First-principles data

[ωB97M-V//r2SCAN+rVV10] fluorinated wz-ZnO(10-10) (11.9 F/nm²) with adsorbed B2H6, non-dissociative adsorption, θ = 0.75 nm⁻² (remark: not checked against measurements; the surface is metastable, as it has a lower form; at best metastable, as a reacted form is lower in r2SCAN+rVV10): energy of adsorption, negative when adsorption is favorable = -0.37 eV
[PBEsol] α-cristobalite SiO2(101) with 4.9 single silanols per nm², band of the C-C stretch of CH bonded to two C and Ru (mixed with the skeletal bend at Ru bonded to five C and two O; the lower in wavenumber of 2 such; one mode per cell) at the reacting site after the step O-H* + RuCp2 → O-Ru(C5H5)* + CpH, 1.6 nm² cell (remark: such values missed their lab check in r2SCAN+rVV10; the product may have lower forms): harmonic frequency = 1106 cm-1
[r²SCAN] F-43m SiGe host with antimony incorporated at 3.7% of the silicon lattice positions (8.7×10²⁰ cm⁻³), periodically doped ordered alloy, neutral dopants in the -43m-symmetric configuration, cell held at the pristine r2SCAN size and shape (remark: not checked against measurements): mean radius R_1 of the first coordination shell of Sb = 2.603 Å, off-centre displacement of antimony = 0.00 Å, average nearest-neighbor distance of the replaced atom in the undoped crystal = 2.402 Å
[r2SCAN ΔSCF] amorphous InGaZnO4 of low density (5.53 g/cm³), O atom (of a hydroxyl; neighbours In at 2.13 Å (which has 6 O), In at 2.13 Å (5 O); H at 0.972 Å; 0.97 Å from the defect) at interstitial H (charge +1; as a hydroxyl; nearest metals In at 2.6 Å, In at 2.7 Å, Zn at 2.8 Å, Zn at 3.0 Å and In at 3.1 Å) (remark: a learned potential made the glass; without the cell's charged background, about 0.2 eV higher per unit of positive charge): O 1s binding energy relative to the average for oxygen in the defect-free film = 1.95 eV
[r2SCAN+rVV10//rev-vdW-DF2] dissociation of adsorbed CH2CHCHC into CHCHCHC* and H* on Al-terminated θ-CuAl2(001) (remark: the same calculation in rev-vdW-DF2 missed its lab check): transition-state energy relative to the adsorbed reactant = 1.53 eV
[rev-vdW-DF2] CH2CHCHO on the (111) surface of rhodium: vibrational zero-point energy change accompanying adsorption = 0.04 eV, net adsorbate charge (Bader partitioning of the electron density) = -0.45 e, change in work function due to adsorption of one adsorbate per 1.01 nm² = -0.53 eV, harmonic ν_max of the adsorbate = 3048 cm-1
[HSE06] Cl substituting for N in a TiN(001)/monoclinic ZrO2(010)/TiN(001) stack carrying 5.5 extra O atoms per nm², outermost electrode layer at interface 1, site coordinated by 5 Ti, 9.2×10¹³ cm⁻² (remark: one site in one model; includes a wider rearrangement of the stack; not checked against measurements): formation energy at the metal gate Fermi level, chemical potentials from Cl2 and N2 molecules = 0.97 eV
[TASK] O vacancy close to the o-Hf0.5Zr0.5O2(100)/a-SiO2 heterointerface, site in the amorphous SiO2 film, 2.1 Å off interface 2, CN = 2 (Si) (remark: one site in one model; shallow levels aren't counted): lowest-energy charge state with the Fermi level at the valence-band maximum of orthorhombic Hf0.5Zr0.5O2 = 2 e, lowest-energy charge state with the Fermi level at the conduction-band minimum of orthorhombic Hf0.5Zr0.5O2 = 0.00 e